Calculated properties

When NaLiN2O6 (space group R-3) is calculated with AM05 (remark: doubtful: it includes the strain energy of another functional's geometry), the excess enthalpy over a mechanical mixture of R3̄c NaNO₃ and R3̄c LiNO₃ is 1.681 meV/atom.